compound & symmetry & theory & bulk modulus [GPa] \\
\hline
Ti$_{16}$CaC$_{8}$As$_{7}$ & P-6m2, No. 187 & DFT-r2SCAN & 158 \\